Simulation summary

Q: What does r2SCAN meta-GGA give for CuTcO4Br in P-1?
A: The in-plane electron effective mass is 8.2 m0, the electron effective mass for density of states calculations is 8.9 m0, the effective density of states in the conduction band at room temperature is 6.6e+20 per cm³, the separation between the lowest conduction band and the next one of the same spin is 0.00 eV, the effective hole mass is 8.2 m0 and the in-plane hole effective mass is 9.5 m0.

Task: estimate the r2SCAN meta-GGA result for LaRuAl4 in Pmma.
Answer: volume-specific absorption cross-section σ_abs/V of a small sphere in H₂O (400–700 nm) 14 μm²/μm³ and volume-specific absorption cross-section σ_abs/V of a small sphere in H₂O (700–1350 nm) 4.4 μm²/μm³

Task: estimate the r2SCAN meta-GGA result for Ti4GeSe8 in R-3m.
Answer: electric field gradient (EFG) V_zz at germanium nuclei -0.09 ×10²¹ V/m², (V_xx − V_yy)/V_zz at the Ge site 0.00, Ge quadrupolar coupling constant C_Q (absolute value) 0.425 MHz and highest pure quadrupole resonance frequency of germanium 0.071 MHz

Task: estimate the r2SCAN+rVV10 result for RbTlB2Br8 in R-3.
Answer: effective hole mass parallel to the ab plane 5.7 m0 and c-axis hole mass m_h,c 2.9 m0